DFT results

## LiCu6Zn3 [P21/m], (101) surface
BEEF-vdW, on RPBE's structures results
remark: relaxed again to a volume 9% larger than its try's
energy of adsorption Ead of sulfur at the BEEF-vdW level: -1.68 eV